Calculated properties

Formula	Symmetry	Case	Functional	Remark	Total magnetization of the cell [μB]	Maximum local spin moment [μB]
rhombohedral aluminum carbide	No. 166	substitutional Ag impurity at the Al site (site 1 of 2), sublattice concentration 1/16	DFT-PBEsol	doubtful: the moment doesn't fit the electron count, so bands are partly filled on this k-mesh	0.623	0.113